Calculated properties

PET-MAD-S 1.6 (machine-learned potential) predicts that Ti6CN2 (P42/mnm) has a VRH shear modulus G of 119.5 GPa, a Hill-averaged Young's modulus of 297.4 GPa, a C11 of 297.2 GPa, a C12 of 160.3 GPa, a C13 of 112.3 GPa and a C33 of 384.0 GPa.
MACE-MPA-0 (machine-learned potential) predicts that Sr2CuAgZn (Cm) has a VRH shear modulus G of 14.31 GPa, a Hill-averaged Young's modulus of 36.80 GPa, a mixing energy relative to Sr2Cu2Zn and Sr2Ag2Zn in the Immm structure of 8.761 meV/atom, a Poisson's ratio (Voigt–Reuss–Hill average) of 0.286, an isotropic aggregate V_P of 3.027 km s⁻¹ and a v_t (polycrystal) of 1.657 km s⁻¹.
rigid-ion Morse (force field) gives scandium oxyorthosilicate (I41/amd) a VRH shear modulus G of 102.6 GPa, a Hill-averaged Young's modulus of 260.4 GPa, a C11 of 353.9 GPa, a C12 of 124.5 GPa, a C13 of 125.3 GPa and a C33 of 254.8 GPa.
DFT (PBEsol) predicts that CsCdTlCl6 (P312) has a VRH shear modulus G of 5.41 GPa, a Hill-averaged Young's modulus of 14.51 GPa, a C11 of 28.70 GPa, a C12 of 15.77 GPa and a C13 of 10.72 GPa.
PET-OMat-S (machine-learned potential) predicts that CuSn4 (P4/nbm) has a VRH shear modulus G of 16.67 GPa, a Hill-averaged Young's modulus of 44.56 GPa, a C11 of 79.46 GPa, a C12 of 25.93 GPa, a C13 of 34.60 GPa and a C33 of 60.49 GPa.
r2SCAN meta-GGA gives irarsite (IrAsS) (P213) a VRH shear modulus G of 123.0 GPa, a Hill-averaged Young's modulus of 301.2 GPa, a C11 of 400.8 GPa, a C12 of 72.49 GPa, a C44 of 101.3 GPa and a Poisson's ratio (Voigt–Reuss–Hill average) of 0.224.
MACE-MPA-0 (machine-learned potential) predicts that Ni2Co8Pt (C2/m) has a VRH shear modulus G of 112.0 GPa, a Hill-averaged Young's modulus of 286.4 GPa, a highest Γ-point phonon frequency of the simulation cell of 234.2 cm^-1, a Poisson's ratio (Voigt–Reuss–Hill average) of 0.279, an isotropic aggregate V_P of 5.949 km s⁻¹ and a v_t (polycrystal) of 3.294 km s⁻¹.
optPBE-vdW gives Mg4ZnCdO6 (Pm) a VRH shear modulus G of 86.14 GPa, a Hill-averaged Young's modulus of 216.6 GPa, a highest Γ-point phonon frequency of the simulation cell of 584.8 cm^-1, a Poisson's ratio (Voigt–Reuss–Hill average) of 0.257, an isotropic aggregate V_P of 7.325 km s⁻¹ and a v_t (polycrystal) of 4.189 km s⁻¹.
SevenNet-0 (machine-learned potential) predicts that K10PdPtAg2O4 (I4/mmm) has a VRH shear modulus G of 10.23 GPa, a Hill-averaged Young's modulus of 25.93 GPa, a highest Γ-point phonon frequency of the simulation cell of 600.3 cm^-1, a mixing energy relative to K5PtAgO2 and K5PdAgO2 in the P4/mmm structure of 0.692 meV/atom, a Poisson's ratio (Voigt–Reuss–Hill average) of 0.267 and an isotropic aggregate V_P of 3.283 km s⁻¹.
DFT (PBEsol) gives Sb2Te2SeS (P-1) a VRH shear modulus G of 11.64 GPa, a Hill-averaged Young's modulus of 29.76 GPa, a highest Γ-point phonon frequency of the simulation cell of 303.9 cm^-1, a mixing energy relative to SbTeSe and SbTeS in the C2/m structure of 2.256 meV/atom, a Poisson's ratio (Voigt–Reuss–Hill average) of 0.279 and an isotropic aggregate V_P of 2.538 km s⁻¹.
HSE06 hybrid DFT gives MgHg2STeSe (P1) a VRH shear modulus G of 16.48 GPa, a Hill-averaged Young's modulus of 44.32 GPa, a mixing energy relative to MgHg2STe2 and MgHg2SSe2 in the Cm structure of -7.569 meV/atom, a Poisson's ratio (Voigt–Reuss–Hill average) of 0.345, an isotropic aggregate V_P of 3.315 km s⁻¹ and a v_t (polycrystal) of 1.614 km s⁻¹.
DFT (PBEsol) predicts that AlIn5Sb6 (P31m) has a VRH shear modulus G of 21.04 GPa, a Hill-averaged Young's modulus of 54.35 GPa, a highest Γ-point phonon frequency of the simulation cell of 292.8 cm^-1, a mixing energy relative to InSb and AlSb in the P63mc structure of 1.841 meV/atom, a Poisson's ratio (Voigt–Reuss–Hill average) of 0.292 and a Vickers hardness (empirical model) of 3.177 GPa.